Computed values

Crystal  Symmetry  System  Functional  Remark  Result
amorphous 2:3:1 indium-gallium-zinc oxide  -  O atom (neighbours Zn at 1.91 Å (which has 4 O), In at 2.09 Å (5 O), In at 2.11 Å (5 O); 2.46 Å from the defect) at an O vacancy (charge 0; the missing O was bonded to 2 In and 1 Ga; nearest metals Ga at 1.5 Å, In at 1.7 Å, In at 2.5 Å, Ga at 2.8 Å and Zn at 3.1 Å), 1 eV broadening, energy scale calibrated to ZnO's measured peak  r2SCAN with half a core hole  not checked against measurements; a learned potential made the glass  peak cross-section of the O K-edge absorption (1st of 5 peaks) 1.19 Mb; peak cross-section of the O K-edge absorption (2nd of 5 peaks) 0.82 Mb; peak cross-section of the O K-edge absorption (3rd of 5 peaks) 0.63 Mb; peak cross-section of the O K-edge absorption (4th of 5 peaks) 0.45 Mb; peak cross-section of the O K-edge absorption (5th of 5 peaks) 0.53 Mb
clean (100) facet of TiN  -  ordered monolayer of the carboxylic acid C12H22O2 (R-COOH → RCOO* + ½ H2, R = undec-10-enyl), 3.2 molecules per nm², 2 per cell  rev-vdW-DF2  this kind of calculation missed its lab check  monolayer thickness (from the uncoated surface's top atom to the molecules', not counting H) 11.1 Å
Ti (titanium)  P63/mmc  S at an interstitial site, under 1 bar each of H2S and H2, if no compound forms  PBEsol on rescaled r2SCAN geometries  not checked against measurements; beyond the dilute limit, so only a formal value  log10 of the solubility in S atoms per host atom (100 °C) 21.5; log10 of the solubility in S atoms per host atom (400 °C) 10.6; log10 of the solubility in S atoms per host atom (800 °C) 5.7
thermal-mode ALD of CoAl, step 1 Co2(CO)8, step 2 Al(CH3)3, on the CoAl(110) growth surface with both Al and Co in the terminating layer  -  doses: 10 Pa for 2 s then 100 Pa for 10 s, with 5 s purges  a mean-field microkinetic model on optB88-vdW//rev-vdW-DF2 (worse than guessing on published processes)  this model missed its lab check; growth from the precursor alone may be false; the model has no sink for the precursor's carbon, so any that stays limits growth; no growth of CoAl, with solid C favoured; that may be false, as this functional puts deposition too far uphill; not yet steady  net Al growth per cycle (300 °C) 0.0099 atoms/nm²; net Co growth per cycle (300 °C) 0.011 atoms/nm²